{"compound": "LiNbO2", "space_group": "P63/mmc", "system": "Sc substituting for Nb, 1 in 8", "method": "PBEsol", "remark": "doubtful", "net magnetic moment of the simulation cell (spin only) [μB]": 0.119, "maximum site-projected spin moment [μB]": 0.011}
{"compound": "powellite (MoCaO₄)", "system": "Lu_Mo, 1 of 8 replaced", "method": "r2SCAN", "net magnetic moment of the simulation cell (spin only) [μB]": 3, "maximum site-projected spin moment [μB]": 0.508}
{"compound": "Cr₂Ba₃S₆", "space_group": "R3̄c", "system": "Vac_Cr⁰ (site 2 of 2), 44-site supercell", "method": "AM05", "remark": "not the ground state", "net magnetic moment of the simulation cell (spin only) [μB]": 18, "maximum site-projected spin moment [μB]": 2.909}
{"compound": "Ga₂CdSe₂Te₂", "space_group": "C2", "system": "Sb_Te, 1 of 10 replaced", "method": "r2SCAN+D4", "net magnetic moment of the simulation cell (spin only) [μB]": 1, "maximum site-projected spin moment [μB]": 0.334}
{"compound": "BiSr₄Te₂Br", "space_group": "I4/mmm", "system": "Se_Br, 1 of 4 replaced", "method": "HSE06", "remark": "doubtful", "net magnetic moment of the simulation cell (spin only) [μB]": 0.002, "maximum site-projected spin moment [μB]": 0.085}
{"compound": "TiVO3", "space_group": "R32", "system": "neutral Ti-on-V antisite, 40-atom cell", "method": "r2SCAN", "net magnetic moment of the simulation cell (spin only) [μB]": 1, "maximum site-projected spin moment [μB]": 1.873}
{"compound": "cubic BaSnO3", "space_group": "Pm-3m", "system": "Gd substituting for Ba, 25% Gd", "method": "PBEsol+SOC", "remark": "doubtful", "net magnetic moment of the simulation cell (spin only) [μB]": 6.798, "maximum site-projected spin moment [μB]": 6.697, "maximum absolute local orbital moment [μB]": 0.128}
{"compound": "Sn₃Ca₉O₂", "space_group": "P3̄m1", "system": "Vac_Sn⁰ (site 2 of 2), 28-site supercell", "method": "LDA", "net magnetic moment of the simulation cell (spin only) [μB]": 0.001, "maximum site-projected spin moment [μB]": 0.001}